formula; symmetry; case; functional; remark; highest zone-center phonon [cm⁻¹]
Zn5S2SeTe2; Cm; (001) biaxial strain, ε = -2%; hybrid DFT (HSE06); without LO-TO splitting; 309
Ti3VAl2C2; P3m1; -; DFT (PBEsol); without LO-TO splitting; 677